DFT results

[r²SCAN+SOC] FeIn (P6/mmm), moments aligned ↑↑↓ (remark: doubtful): energy relative to the parallel start = 277.9 meV per Fe atom
[BLYP] Br4FeNa2 (Cmmm), moments aligned ↑↑↓ (remark: doubtful): energy relative to the parallel start = 23.15 meV per Fe atom